Computed values

## ScInAlN3 in P3m1, point defect V_In (q = 0), periodic cell with 24 atoms
DFT-LDA results
mean radial shift ⟨Δr⟩ of the defect's first neighbours (negative if inward): 0.094 Å
largest atomic shift in the host crystal: 0.112 Å

## δ-molybdenum mononitride in P63mc, point defect B_i (q = 0), Mo-rich case, periodic cell with 32 atoms
PET-MAD-S 1.6 (machine-learned potential) results
formation energy E_f: 2.98 eV

## Ga3Al3AsSb5 in P1
HSE results
calculated widest band gap in the vicinity of the Fermi level: 0.644 eV
calculated energy gap between occupied and unoccupied states: 0.644 eV

## Mg4CdSe5 in R3m
PET-MAD-S 1.6 (machine-learned potential) results
bulk modulus: 48 GPa